Calculated properties

compound  symmetry  theory  volume [Å³ per atom]
K2 Na1 Sb1  F-43m  r2SCAN+rVV10  32.4